Na2Ca3I8 (space group C2/m) | G0W0 from r2SCAN (with r2SCAN's spin-orbit coupling added) | calculated Eg^dir (G0W0+SOC) 5.94 eV | calculated difference between the direct and fundamental band gaps (G0W0+SOC) 0.00 eV